Computed values

According to r2SCAN, for the best-conducting or the mean polarisation, CaIr2In7 (I4/mmm) has a lowest plasmon energy for the electric field along the most conductive direction or averaged over directions of 12.60 eV.
According to rev-vdW-DF2, ZrBrClF (#11) has a calculated density of 3.72 g/cm^3, an energy relative to the most stable decomposition products of 144 meV/atom and a D(E_F) of 0.21 per eV per atom.
At the PBEsol, with HSE06's band energies level, RbSmSe2 (#166) (carriers: both) shows a magnitude of the Seebeck coefficient at a hole concentration of 10¹⁸ cm⁻³ in that model of 510 μV K⁻¹, a HSE06 valence-band density-of-states mass of 1.37 m0 and a μ_amb of 25 cm²/(V s).
According to r2SCAN with spin-orbit coupling, Na2PdBr4 (#12) has a bandgap computed using r2SCAN with SOC of 1.09 eV.
At the r2SCAN+rVV10 level, Sb2Si2O7 (#164) shows a net magnetic moment μ of 0.00 μB per atom.
At the r2SCAN+D4 level, TeSe2 (C2) shows a formation enthalpy of -0.01 eV atom⁻¹.
At the r²SCAN level, Ti3GeN2 (#160) shows a r2SCAN resistivity of a square wire of width 8 nm at room temperature of 64.6 micro-ohm cm.
According to a learned potential, harmonic, on a structure that the potential relaxed and DFT didn't, Ca3SbH(BH4)2 (P21) has a lowest Γ-point optical phonon frequency from a machine-learned potential (negative if imaginary) of 55 1/cm, a MLIP highest zone-center phonon frequency without the non-analytical correction of 2568 1/cm, a MLIP-predicted frequency of the softest cell-doubling mode (negative for an unstable mode) of 40 1/cm, an imaginary soft-mode frequency from an ML potential (most negative value, 0 if none) of 0 1/cm, a highest phonon frequency from a machine-learned interatomic potential of 2570 1/cm and a mean phonon frequency ⟨ω⟩ (MLIP) of 884 1/cm.
At the r2SCAN+D4 level, diselenium dichloride (#60) shows an electric field gradient V_zz at the Cl site of 33.56 10²¹ V/m², an EFG asymmetry parameter η at Cl of 0.10, a ³⁵Cl NQR frequency of 33.20 MHz and a C_Q(³⁵Cl) of 66.30 MHz.
At the r²SCAN level, Y3Tc2Si3 (#63) shows an average volume per atom of 19.7 Å³ per atom.
According to r2SCAN+rVV10 with independent particles and r2SCAN+rVV10's gap, where absorption reaches 1 per μm, Tl2PtCl6 (Fm-3m) (remark: by direct transitions alone, 0.95 eV above the indirect gap) has an E(α = 1 μm⁻¹) of 2.62 eV.
At the r2SCAN+D4 with independent particles and HSE06's gap level, NbNBr2 (#44) shows a spread in the absorption edge across light polarizations of 0.62 eV.